crystal; symmetry; system; functional; remark; ω_max(Γ) [cm^-1]
Mn4Ni5; I4/mmm; -; PET-OMat-S (machine-learned potential); "not the ground state; without LO-TO splitting"; 254
PtGe4; P3_121; -; SevenNet-0 (machine-learned potential); without LO-TO splitting; 194
WCrOs; Imma; -; PET-OMat-S (machine-learned potential); without LO-TO splitting; 323
AuSnAs; C2; -; PET-OMat-S (machine-learned potential); without LO-TO splitting; 222
C5H5NTe3; P-1; -; r2SCAN+D3(BJ); without LO-TO splitting; 3122
Sc3Ti3Rh4In6; Amm2; -; MACE-MPA-0 (machine-learned potential); without LO-TO splitting; 232
TiPtAl2; P21/m; -; PET-OMat-S (machine-learned potential); without LO-TO splitting; 370
MoTlCl6; Fm-3m; -; WC; without LO-TO splitting; 366
Ru2NiAl; Fm-3m; -; optPBE-vdW; without LO-TO splitting; 327
CrCo5; P4/mmm; -; MACE-MPA-0 (machine-learned potential); without LO-TO splitting; 226
C10H8I2N2Pt; C2/c; at 6 GPa; rVV10; without LO-TO splitting; 3146
SrBa3Au4; P3m1; -; PET-OMAD-S (machine-learned potential); without LO-TO splitting; 120
C11H6ClO3P; P-1; at 3 GPa; PET-MAD-S 1.6+D3(BJ) (machine-learned potential); without LO-TO splitting; 3284
SnTiVN4; Cmc21; -; PET-OMat-S (machine-learned potential); without LO-TO splitting; 658
SrAg2Te2; P-3m1; -; GGA-PBEsol; without LO-TO splitting; 131
MoWO6; P4mm; -3% biaxial strain in the (001) plane, other dimensions held; PET-MAD-S 1.6 (machine-learned potential); without LO-TO splitting; 1119
C18H10Cl2N2O4; P2_1/c; -; r2SCAN+D3(BJ); without LO-TO splitting; 3226
GaAl5P6; P31m; +1% uniaxial strain along [11-20], other dimensions held; GGA-PBEsol; without LO-TO splitting; 429
SnGeSi8; Imm2; -; PET-MAD-S 1.6 (machine-learned potential); without LO-TO splitting; 495
BaEr2MnO5; Immm; -; rigid-ion Morse (force field); without LO-TO splitting; 803
NbSiSe; P4/nmm; -; rev-vdW-DF2; without LO-TO splitting; 450
Sc2Pt9Ga; P4/mmm; -; GGA-PBEsol; without LO-TO splitting; 265
CaPb3; Pm-3m; -2% biaxial strain in the (001) plane; GGA-PBEsol; without LO-TO splitting; 161
HfZr; P-6m2; +3% biaxial strain in the (0001) plane; LDA; without LO-TO splitting; 153
Ba2Y2O5; P2_1/c; -; SevenNet-l3i5 (machine-learned potential); without LO-TO splitting; 743
In6C3N2; R-3m; -; MACE-MPA-0 (machine-learned potential); without LO-TO splitting; 501
CdZn3S2Se2; Pmm2; -; Stillinger-Weber (force field); without LO-TO splitting; 448
Cd3HgSSe3; P3m1; -; Stillinger-Weber (force field); without LO-TO splitting; 341
LaY2Fe9; R-3m; -; SevenNet-l3i5 (machine-learned potential); without LO-TO splitting; 273
SrCF; C2/m; -; GGA-PBEsol; without LO-TO splitting; 1887
Nb3Mo2Al; P4/mmm; -; MACE-MPA-0 (machine-learned potential); without LO-TO splitting; 293
CsSnI2Br; Pmmm; -; PET-MAD-S 1.6 (machine-learned potential); without LO-TO splitting; 111